Simulation summary

With LDA, we obtain for orthorhombic MoRu2B4 (space group Immm) an atomic volume of 9 Å^3/atom.
Calculations on trigonal Ti3W3Al2C4 (space group P3m1) (-1.6% axial strain in the [0001] direction) with r2SCAN yield an atomic volume of 12 Å^3/atom.
Calculations on tetragonal MgCuSTe (space group P4/mmm) with SCAN yield an atomic volume of 20 Å^3/atom.
With r2SCAN, we obtain for monoclinic CaIn4As2 (space group C2/m) an atomic volume of 26 Å^3/atom.
Calculations on RaCrS2 (space group P4/nmm) (spins alternating (110) planes) with PBEsol yield an atomic volume of 24 Å^3/atom.
Calculations on monoclinic C2N4O4Te3 (space group C2/c) with rVV10 yield an atomic volume of 17 Å^3/atom.
With PBEsol, we obtain for cubic Y4Ge3 (space group I-43d) (P = 1.5 GPa) an atomic volume of 23 Å^3/atom.
Calculations on inverse perovskite Sr3SnO ((001) plane strained biaxially by -3%) with MACE-MPA-0 (machine-learned potential) yield an atomic volume of 26 Å^3/atom.
With PET-OMAD-S (machine-learned potential), we obtain for Zn6S5Se (space group R3m) an atomic volume of 20 Å^3/atom.
Calculations on Zr3Ti2Si3 (space group Cmcm) (-0.5% biaxial strain in the (100) plane) with PBEsol yield an atomic volume of 17 Å^3/atom.
With EAM (force field), we obtain for orthorhombic Co2Pd2Cu3 (space group Imm2) an atomic volume of 13 Å^3/atom.
Calculations on L12 Pt3Al ((111) plane strained biaxially by -1%) with MEAM (force field) yield an atomic volume of 14 Å^3/atom.
Calculations on InSnSb (space group R3m) with SOGGA yield an atomic volume of 28 Å^3/atom.
Calculations on orthorhombic MgNiGe2 (space group Cmcm) with HSE06 yield an atomic volume of 16 Å^3/atom.
Calculations on monoclinic Sn2Ge3C (space group Cm) with SevenNet-0 (machine-learned potential) (remark: doubtful: it relaxed to a cell whose proportions differ from the given one's by over 8%) yield an atomic volume of 22 Å^3/atom.
Calculations on Sc4AuAg2Cd (space group R-3m) with PET-OMat-S (machine-learned potential) yield an atomic volume of 21 Å^3/atom.
Calculations on HfMoS3Te (space group P3m1) with rev-vdW-DF2 yield an atomic volume of 21 Å^3/atom.
Calculations on Cd7S2Se2Te3 (space group R-3m) with MACE-MPA-0 (machine-learned potential) yield an atomic volume of 25 Å^3/atom.
Calculations on tetragonal Sr4ZnCdGe4O2S12 (space group P-4) with MACE-MPA-0 (machine-learned potential) yield an atomic volume of 24 Å^3/atom.
Calculations on orthorhombic Si2CN4 (space group Aea2) with PET-OMat-S (machine-learned potential) yield an atomic volume of 14 Å^3/atom.
Calculations on orthorhombic Ba2IrRuIn4 (space group Amm2) with PBEsol yield an atomic volume of 25 Å^3/atom.
With r2SCAN, we obtain for tetragonal Hf2FeIn (space group P4/mmm) an atomic volume of 18 Å^3/atom.
With PET-OMat-S (machine-learned potential), we obtain for monoclinic ordered W0.6Mo0.4N (space group Cm) ((001) plane strained biaxially by -1%) an atomic volume of 10 Å^3/atom.
With rev-vdW-DF2, we obtain for VZrS2Se2 (space group P-3m1) an atomic volume of 21 Å^3/atom.